Q: What does HSE06-D3(BJ)//r2SCAN+rVV10 with a CCSD(T) cluster correction give for the etch step (*CH2)Si(CH3)3 + HCl(g) → *CH3 + SiCl(CH3)3(g) (HCl breaking the last Si-C back bond) on α-cristobalite SiO$_2$ cut along the (101) plane and hydroxylated to 4.9 Q³ Si–OH groups per nm² (in-plane cell area of 1.63 nm²) (remark: not checked against measurements)?
A: The adsorption energy before reaction (negative if bound) is -0.32 eV, the reaction energy (from the separated reactants to the separated products) is -0.77 eV, the reaction energy (from the separated reactants to the adsorbed products, before desorption) is -1.42 eV and the desorption energy of the gaseous product is 0.65 eV.

Task: estimate the r2SCAN on r2SCAN+rVV10 geometries result for an F atom (bonded to Mo; F-Mo 1.83 Å) of intact adsorbed MoF6 on fluorinated monoclinic HfO2(001), with 7.6 bridging F per nm² (coverage 0.95 per nm²) (remark: one of several forms of this termination; the surface is metastable, as it has a lower form; partly dissociated, with a bond stretched by over 18%; at best metastable, as a reacted form is lower).
Answer: Bader charge of F (ground state) -0.51 e